Simulation summary

Within DFT-r2SCAN, CuWO4 in P21/c is found to have a ΔH_f of -1.7 eV atom⁻¹. In the lab, CuWO4 (P-1) shows a formation enthalpy of -1105 kJ/mol (298 K).